aqueous H₂O₂ with HF oxidizing the Ge-Ge bond of the germanium model cluster GeH₂(GeH₃)-GeH₃, 3 further explicit waters, etchant at 1 mol/L, its parts already together, one-step oxidation / ωB97M-V/SMD//B3LYP-D4 (remark: this method missed its lab check; probably too high, as this functional overestimates saddles with a long O-O bond) / electronic energy of the transition state relative to the separated reactants (2 Ge-O bonds form, Ge-Ge breaks, O-O breaks and 2 H transfers) 125.3 kJ/mol